Computed values

compound, functional, remark, Γ_edge per path for hops along the step foot at 25 °C [s⁻¹], Γ_edge per path for hops along the step foot at 100 °C [s⁻¹], Γ_edge per path for hops along the step foot at 250 °C [s⁻¹], Γ_edge per path for hops along the step foot at 400 °C [s⁻¹]
a single Ti adatom at a close-packed step of Nb(110), transition-state theory on r2SCAN+rVV10 with PBEsol's prefactor, this method missed its lab check on barriers; functionals disagree on its spin; the slab's magnetism may be an artefact, 2.7e+08, 1.7e+09, 1.5e+10, 4.8e+10